Calculated properties

## cubic Sr-Li compound SrLi3 (Pm-3m)
DFT (PBEsol) results
remark: doubtful: the cell and its end members may not have kept one structure
mixing energy relative to Sr and Li in the Fm-3m structure: 108.9 meV per atom

## cubic Sr-Li compound Sr3Li (Pm-3m)
WC results
remark: doubtful: it includes the strain energy of another functional's geometry
mixing energy relative to Sr and Li in the Fm-3m structure: 65.63 meV per atom